Compound, Case, Theory, Remark, Result
clean GaN(10-10) slab, "Mo atom (in Cl2MoO2; bonded to 2 O and 2 Cl, and to N of the surface) of reacted MoO2Cl2 (split into ClMoO2 (on Ga and N) and Cl (on Ga)), coverage 1.01 × 10¹⁴ cm⁻²", HSE06 ΔSCF on r²SCAN+rVV10 geometries, "its lab check passed, but had no case like this; its calibration, in a metal, may not carry over; other products may be lower; less sure, as electrons probably drifted into a level that the hole pulls down; functionals disagree widely; less sure for a transition metal in a compound", "core-level Mo 3d5/2 binding energy (from the vacuum level of the adsorbate-free surface, calibrated to one measured line) 237.54 eV"
adsorbate-free Mo (110) facet, "surface Mo atom (bonded to 10 Mo, and to F and W of the adsorbate; level with the adsorbate-free surface's top heavy atom; one of 2 alike) beside the adsorbed product of the step WF6 → WF5* + F*, coverage 0.89 × 10¹⁴ cm⁻²", RPBE ΔSCF on r²SCAN+rVV10 geometries, "its lab check passed, but had no case like this; the product may have lower forms", "core-level Mo 3d5/2 binding energy (from the Fermi level, calibrated to one measured line) 227.82 eV; core-level Mo 3d5/2 binding-energy shift (relative to the substrate's own line) -0.08 eV"
adsorbate-free W (110) facet, "Mo atom (bonded to 6 C) of intact adsorbed Mo(CO)6, coverage 0.88 × 10¹⁴ cm⁻²", r²SCAN ΔSCF on r²SCAN+rVV10 geometries, "its lab check passed, but had no case like this; its calibration, in a metal, may not carry over; at best metastable, as a reacted form is lower; less sure for a transition metal in a compound", "core-level Mo 3d5/2 binding energy (from the Fermi level, calibrated to one measured line) 227.89 eV"
(101) surface of α-cristobalite SiO2 with a single-silanol density of 4.9 nm⁻², "Mo atom (in C10H23MoN3; bonded to 3 N, and to O of the surface) of the adsorbed product of the step O-Mo(NtBu)2(NMe2)* + O → O-Mo(NtBu)2(NMeCH2)* + OH (earlier: Mo(NtBu)2(NMe2)2 binds at O-H and loses NMe2 as HNMe2), coverage 0.61 × 10¹⁴ cm⁻²", r²SCAN ΔSCF on r²SCAN+rVV10 geometries, "its lab check passed, but had no case like this; its calibration, in a metal, may not carry over; the product may have lower forms; about the mean of a spin-split line; less sure for a transition metal in a compound", "core-level Mo 3d5/2 binding energy (from the vacuum level of the adsorbate-free surface, calibrated to one measured line) 235.58 eV"
monoclinic-phase HfO2(010) capacitor with Mo(110) electrodes and 5.6 excess O atoms per nm², Mo atom (bonded to 3 O at 2.05 to 2.25 Å and 7 Mo at 2.60 to 3.19 Å; in the electrode's outer plane) in a stack, r²SCAN ΔSCF, atoms' shifts narrowly missed their lab check; one small model of the interface, "core-level Mo 3d5/2 binding energy (from the Fermi level, calibrated to one measured line) 228.54 eV; core-level Mo 3d binding-energy shift (relative to the mean line inside the electrode) 0.41 eV"